First-principles data

## PdTl2 in I4/mcm, tetragonal, (110) surface
r2SCAN results
remark: on the second side of (110), O next to Tl, H to Pd
adsorption energy ΔE_ads of H2O dissociated into neighboring fragments, calculated with r2SCAN: 0.29 eV

## HfZn in Pm-3m, cubic
r2SCAN results
E_f: -0.23 eV per atom

## Y2Ir6B in Fm-3m
r2SCAN results
K0: 239 GPa

## Mn5Ge4O18 in C2/m
r2SCAN results
remark: the magnetic order is undecided
magnetic moment: 0.11 μB/atom

## BaSr2Fe2N4 in P-1
r2SCAN results
max. atomic moment: 1.74 Bohr magnetons
magnetization: 0.00 T
energy change from FM to the most stable non-FM ordering: -252.9 meV per magnetic atom

## InAlSi2Se4S2 in P1, triclinic
r²SCAN+rVV10 results
calculated band gap Eg: 2.80 eV

## MoIrPt7 in Fmm2, orthorhombic
r2SCAN results
density ρ: 20.15 g/cm³
E_compound − E_competing phases: 13 meV/atom
E_coh: 6.01 eV per atom
total DOS at the Fermi energy: 1.00 per eV per atom

## Ti7V2Sn2C8 in R-3m, rhombohedral
r2SCAN results
remark: the magnetic order is undecided
max. atomic moment: 0.40 Bohr magnetons
magnetization: 0.06 T
magnitude of the spin polarization at the Fermi level: 14 %
energy change from FM to the most stable non-FM ordering: 0.0 meV per magnetic atom

## hexagonal MnTe
r2SCAN results
density ρ: 6.19 g/cm³
E_compound − E_competing phases: 48 meV/atom
E_coh: 3.31 eV per atom
measured: density = 6.14 g/cm³ (α, NiAs type, from older lattice constants, X-ray lattice constants), cohesive energy = 585 kJ/mol (heats of formation)

## NaCaSn3GeAs4 in R-3m, rhombohedral
HSE06 results
calculated band gap Eg: 0.00 eV

## K15In7Ir8O30 in C2/m, monoclinic
HSE06 results
calculated band gap Eg: 2.73 eV

## LaZrO3 in Pnma, orthorhombic
r2SCAN results
calculated minimum direct band gap: 0.31 eV

## GeSb2Te4 in R3m, rhombohedral
r²SCAN+rVV10 results
K0: 33 GPa

## Na2La2AlNb2O10 in I4/mmm, tetragonal
r2SCAN results
magnetic moment: 0.00 μB/atom

## Mg2Sc2O5 in R-3m, rhombohedral
r²SCAN+rVV10 results
density ρ: 3.68 g/cm³
E_compound − E_competing phases: 154 meV/atom
E_coh: 6.29 eV per atom

## ordered NiGe0.875Si0.125 in Pm, monoclinic
r2SCAN results
E_f: -0.29 eV per atom

## K18Ni10Sn11O40 in P1, triclinic
r²SCAN+U results
K0: 100 GPa

## Ca20PbHgSn6As6Se18 in P-31m
PBEsol results
density ρ: 4.62 g/cm³
E_compound − E_competing phases: 36 meV/atom

## Sc17RuTaMo2O36 in P1, triclinic
r2SCAN results
remark: the magnetic order is undecided
max. atomic moment: 1.16 Bohr magnetons
magnetization: 0.04 T

## WTe2S2O15 in Cc, monoclinic
r²SCAN+D4 results
density ρ: 4.83 g/cm³
E_compound − E_competing phases: 46 meV/atom

## HfW7 in C2/m, monoclinic, (021) surface
r2SCAN results
workfunction: 4.41 eV

## BaMg2Bi2 in P-3m1, trigonal, neutral magnesium vacancy defect
r2SCAN results
change in total supercell magnetisation on introducing a vacancy: 0.80 Bohr magnetons

## La2Ni2Zn in Immm, orthorhombic
r2SCAN results
K0: 74 GPa

## Pb7MoS24 in Pm, monoclinic
r²SCAN+rVV10 results
E_f: -0.22 eV per atom